Formula & Symmetry & Functional & Result \\
\hline
LiV$_{3}$O$_{6}$(TeO$_{3}$)$_{2}$ & P$\bar{1}$ & r2SCAN & distance to the next valence band 0.03 eV \\
C$_{8}$H$_{9}$NO$_{9}$Zn & P$\bar{1}$ & r²SCAN+rVV10 & energy above hull 247 meV/atom; cohesive energy 4.79 eV/atom; density 2.13 g/cm³ \\